1. W3MoS6Se2 in P3m1, neutral Mo-on-W antisite (site 1 of 3), 36-atom cell: PBE computed widest gap near the Fermi level 0.702 eV, computed gap between filled and empty levels 0.702 eV